| Crystal | Symmetry | Method | Result |
|---|---|---|---|
| Na<sub>2</sub>CuAs | Cmcm | r2SCAN+rVV10 | theoretical density 3.76 g/cm³; cohesive energy per atom 2.81 eV atom⁻¹ |
| BaPt<sub>3</sub>P<sub>4</sub> | P6/mmm | DFT-r2SCAN | theoretical density 7.72 g/cm³; cohesive energy per atom 4.82 eV atom⁻¹; Fermi-level density of states 0.043 per eV per atom |